DFT results

| formula | case | theory | remark | result |
|---|---|---|---|---|
| gas-phase reaction V(NEtMe)4 + H2O → V(NEtMe)3(OH) + HNEtMe | - | transition-state theory on ωB97M(2)//PBE0-D3(BJ) | not checked against measurements; the barrier from the reactants' complex may be much higher | log10 of the rate per molecule in s⁻¹ at a co-reactant partial pressure of 100 Pa and 200 °C -0.4; log10 of the rate per molecule in s⁻¹ at a co-reactant partial pressure of 100 Pa and 300 °C -0.1; log10 of the rate per molecule in s⁻¹ at a co-reactant partial pressure of 100 Pa and 400 °C 0.1 |
| bare copper(111) | reaction Si2Cl6 → Si(SiCl3)Cl2* + Cl*, 0.88 nm² cell | optB88-vdW//r²SCAN+rVV10 | r2SCAN+rVV10 missed its lab check on barriers | E$_{TS}$ relative to the separated reactants 0.14 eV |